H_i defect in amorphous In-Hf-Zn oxide, cation ratio In:Hf:Zn = 3:1:2 (145-atom cell, configuration 4) was studied in HSE06 + transition-state theory with r2SCAN prefactors (remark: a learned potential made the glass; the activation energy is too high, to judge by measurements on In-Ga-Zn oxides), where its activation energy of the defect's diffusivity (charge +1, 100 to 400 °C) equals 1.17 eV and its log10 of the diffusivity's Arrhenius prefactor in cm²/s (charge +1, 100 to 400 °C) equals -2.5.
an O vacancy in amorphous In-Zn oxide (In:Zn = 1:3) (153-atom sample no. 1) was studied in HSE06 (relaxed in HSE06) + transition-state theory with r2SCAN prefactors (remark: a learned potential made the glass; not checked against measurements; corrected for the glass's own relaxation), where its activation energy of the defect's diffusivity (charge +2, 100 to 400 °C) equals 1.44 eV and its log10 of the diffusivity's Arrhenius prefactor in cm²/s (charge +2, 100 to 400 °C) equals -1.3.
Within HSE06 + transition-state theory with r2SCAN prefactors, amorphous indium hafnium oxide (In:Hf = 5:1 in atomic ratio) with interstitial hydrogen (155-atom cell, configuration 3) (remark: a learned potential made the glass; the activation energy is too high, to judge by measurements on In-Ga-Zn oxides) is found to have an activation energy of the defect's diffusivity (charge +1, 100 to 400 °C) of 1.15 eV and a log10 of the diffusivity's Arrhenius prefactor in cm²/s (charge +1, 100 to 400 °C) of -1.4.
Within HSE06 + transition-state theory with r2SCAN prefactors, amorphous indium tin oxide (In:Sn = 9:1 in atomic ratio) with interstitial hydrogen (153-atom cell, configuration 1) (remark: a learned potential made the glass; the activation energy is too high, to judge by measurements on In-Ga-Zn oxides) is found to have an activation energy of the defect's diffusivity (charge +1, 100 to 400 °C) of 1.29 eV and a log10 of the diffusivity's Arrhenius prefactor in cm²/s (charge +1, 100 to 400 °C) of -0.9.
Within HISS + transition-state theory with r2SCAN prefactors, amorphous indium tungsten oxide (In:W = 5:1 in atomic ratio) with interstitial hydrogen (165-atom cell, configuration 1) (remark: a learned potential made the glass; the activation energy is too high, to judge by measurements on In-Ga-Zn oxides) is found to have an activation energy of the defect's diffusivity (charge +1, 100 to 400 °C) of 1.32 eV and a log10 of the diffusivity's Arrhenius prefactor in cm²/s (charge +1, 100 to 400 °C) of -1.8.
interstitial H in amorphous In-Ga-Zn oxide (In:Ga:Zn = 1:2:1) (171-atom sample no. 3) was studied in HISS + transition-state theory with r2SCAN prefactors (remark: a learned potential made the glass; the activation energy is too high, to judge by measurements), where its activation energy of the defect's diffusivity (charge +1, 100 to 400 °C) equals 1.17 eV and its log10 of the diffusivity's Arrhenius prefactor in cm²/s (charge +1, 100 to 400 °C) equals -1.4.